DFT results

We ran rev-vdW-DF2 on (CH3)2NNH2(ads) → CH3N(CH2)NH2(ads) + H(ads) on Ru(0001) with 0.6 nm⁻² of preadsorbed para-cymene (1.59 nm² cell, cymene: p-cymene) (remark: this method missed its lab check on clean surfaces' barriers; any barrier to entering the layer is left out) and found that its apparent activation energy relative to the gas-phase reactant is -0.91 eV.
When the reaction Si-N + HBr → Si-Br + H-N of one molecule with one Si-N bond in Si40O40N18C10H14 model of amorphous SiOCN with 11 at.% hydrogen (attack on Si bonded to 3 O and 1 N at one representative 1.74 Å bond, leaving N bonded to 1 H and 2 Si, its other bonds at 107° and 139° to the attacked one) is calculated with r2SCAN+rVV10 (remark: this method missed its lab check on reaction energies; the glass is a bond-switching model; the attacked bond doesn't fully break), the reaction free energy ΔG (T = 25 °C, p = 1 bar for each gas) is 1.64 eV, the reaction free energy ΔG (T = 400 °C, p = 1 bar for each gas) is 2.24 eV and the reaction free energy ΔG (T = 900 °C, p = 1 bar for each gas) is 3.01 eV.